Simulation summary

[r2SCAN on HSE06 geometries] diamond cubic elemental silicon, substitutional Pt impurity, charge -1, spin 1/2, about C1 symmetry, nucleus: Si with 4 Si at 2.34 to 2.36 Å, 3.86 Å from the atom with the most spin (remark: not the lowest state that a search found; the ground state is unsure): ∫(ρ↑ − ρ↓) dV over the atom's Voronoi cell = 0.040 electrons